First-principles data

(100) Al3Co4Ta surface (space group I4/mmm, no. 139), 4.1 Å film | HSE12 | net spin moment: 0.69 μB/atom
(11-20) Cu2AgNi surface (space group R3m, no. 160), 3.9 Å film | EAM (force field) | surface energy per unit area: 1.50 J/m^2